First-principles data

We ran GGA-PBE on monoclinic AlGaN$_2$ (space group Cm) (-3.6% equibiaxial strain in (100), other strain components zero) and found that its mean electron mass is 0.26 electron masses. When CdZn3S3Se (space group P3m1) (+3% biaxial strain in the (0001) plane) is calculated with Stillinger-Weber (force field) (remark: without LO-TO splitting), the top optical phonon is 443 cm⁻¹.